DFT results

VN (vanadium mononitride) in #187, one Cl atom captured by the N monovacancy, Cl coordination: 6 V + 8 N / RPBE on rescaled r2SCAN geometries (remark: not checked against measurements; the lowest interstitial has a host atom off its site, which may take a high barrier to reach; in the undisturbed crystal it would dissolve less, bind to vacancies much more strongly and perhaps move faster; the small cell strains the interstitial, raising its energy) / binding energy of interstitial Cl to the vacancy (positive if they attract, without zero-point energy): 7.37 eV / binding energy of interstitial Cl to the vacancy (positive if they attract, with zero-point energy from r2SCAN): 7.37 eV
Nb4N3 in #139, one Cl atom captured by the N monovacancy, lowest-energy N site, Cl coordinated by 6 Nb and 8 N / r2SCAN+rVV10 on rescaled r2SCAN geometries (remark: not checked against measurements; includes the vacancy's move to another kind of site) / binding energy of interstitial Cl to the vacancy (positive if they attract, without zero-point energy): 0.85 eV / binding energy of interstitial Cl to the vacancy (positive if they attract, with zero-point energy from r2SCAN): 0.84 eV